## HfRuSi(100) (space group Pnma), film thickness 6.4 Å
r2SCAN+D3(BJ)-ATM results
surface energy: 3.01 J/m2

## Fe3NiZr2 (space group R-3m), neutral Fe on the Zr site (Fe_Zr), 24 atoms per supercell
DFT (PBEsol) results
remark: not the ground state; doubtful
net spin moment of the cell: 18.67 μB

## BrH2HgN (space group Pmma)
HSE06+D3 results
calculated band gap: 3.30 eV

## hcp Fe (space group P63/mmc), Sn substituting for Fe, 1 in 36
DFT (PBEsol) results
remark: doubtful: it relaxed to a cell whose proportions differ from the given one's by over 8%
density of states within about 0.4 eV of the Fermi level: 1.207 states/eV per atom
spin polarisation near the Fermi level: 1.53 %
net spin moment of the cell: 4.006 μB
largest spin moment on one atom: 1.159 μB

## AgInMg3 (space group Pm-3m)
DFT (r2SCAN) results
density of states within about 0.4 eV of the Fermi level: 0.312 states/eV per atom

## Al4Au3Ca2Mg (space group C222), Sn substitutional on Al (Sn_Al) (site 3 of 3), 1/12 substitution
optB88-vdW results
remark: doubtful: it includes the strain energy of another functional's geometry
substitution energy: -0.08 eV

## Cu2Pt3(110) (space group P4/m), film thickness 12.9 Å
hybrid DFT (HSE06) results
calculated band gap: 0.00 eV

## ordered Hf0.5Ti0.5Se2(110) (space group Imma), film thickness 7.7 Å
DFT (r2SCAN) results
calculated band gap: 0.32 eV

## CuBi3O6 (space group P2/m), (110) surface, 12.6 Å film
MACE-MPA-0+D3(BJ) (machine-learned potential) results
surface energy: 0.62 J/m2

## NiSiZr(100) (space group Imm2), film thickness 3.9 Å
hybrid DFT (HSE06) results
remark: doubtful: it includes the strain energy of another functional's geometry
surface energy: 2.31 J/m2

## PdScSi (space group P31m), neutral native Sc interstitial (Sc_i), 27-site supercell, all Δμ = 0 relative to the elemental phases
hybrid DFT (HSE06) results
remark: doubtful: it includes the strain energy of another functional's geometry
formation energy: 3.24 eV

## SiV5 (space group Cmmm)
MGGAC results
density of states within about 0.2 eV of the Fermi level: 0.781 states/eV per atom